| formula | space group | case | theory | remark | result | measured |
|---|---|---|---|---|---|---|
| tetragonal HfZrTi2N4 | #99 | - | r2SCAN | - | cell parameter a 3.131 Å; length of lattice vector c 8.820 Å; ρ 8.094 g/cc; mean nearest-neighbour (NN) spacing 2.115 Å; smallest interatomic separation 2.029 Å | - |
| orthorhombic BaZn2 | #74 | La_{Ba} center, 1/8 substitution | BLYP | - | average DOS within approximately ±0.4 eV of the Fermi level 0.693 states/eV per atom | - |
| cubic NbCoGe | #216 | - | r2SCAN | - | longitudinal acoustic velocity (polycrystalline average) 6.457 km/s; vt (polycrystal) 3.642 km/s; Debye temperature ΘD from the average sound velocity 487.3 K | - |
| monoclinic In4GaAl3N8 | #8 | neutral V_{Al} center (site 2 of 3), 32-atom supercell | PBEsol+SOC | - | maximum magnitude of the site-projected orbital moment 0.001 μB | - |
| monoclinic CaMgAuAl | #12 | (001) face, thickness t = 7.6 Å | r2SCAN | - | specific surface energy 1.0 J m⁻² | - |
| La6In2NF | Fm-3m | - | r2SCAN | - | average DOS within approximately ±0.4 eV of the Fermi level 0.691 states/eV per atom | - |
| trigonal Si3C | #164 | As_{Si} center (next to 1 C), 16.7% As doping | LDA | - | average DOS within approximately ±0.4 eV of the Fermi level 0.188 states/eV per atom | - |
| hexagonal Co (cobalt) | #191 | - | HISS | - | calculated Eg 0.0 eV | Co (phase not stated): band gap 0 eV (a metal, no gap) |
| tetragonal Ag5InSn | #123 | Ga_{Sn} center, 1/4 substitution | r2SCAN | doubtful | ΔE_sub 0.1 eV | - |
| TiCrAs | P-62m | (10-10) surface, 22.7 Å film | r2SCAN | doubtful | work function Φ 4.1 eV | - |
| CsCl-type PtAl | - | - | PBEsol | - | extinction coefficient at 193 nm 1.712 | - |
| tetragonal CrPt2Ni | #123 | - | HSE06 | - | average DOS within approximately ±0.4 eV of the Fermi level 0.496 states/eV per atom; spin polarisation in the vicinity of the Fermi level 5.94 %; maximum site-projected spin moment 3.413 μB | - |
| tetragonal AuAg15In4 | #123 | neutral Au_{In} center (site 1 of 2), 40-atom supercell | r2SCAN | - | average DOS within approximately ±0.4 eV of the Fermi level 0.283 states/eV per atom | - |
| orthorhombic Nb7Mo5 | #65 | neutral N_{i} center, 24-atom host supercell, Mo-rich regime | r2SCAN+rVV10 | - | defect formation enthalpy ΔHf -2.0 eV | - |
| ScNi2Al | Fm-3m | (110) surface, 8.5 Å film | r2SCAN | - | work function Φ 3.9 eV | - |
| tetragonal Sc12In3Sn | #123 | - | r2SCAN | - | cell parameter a 4.523 Å; length of lattice vector c 18.08 Å | - |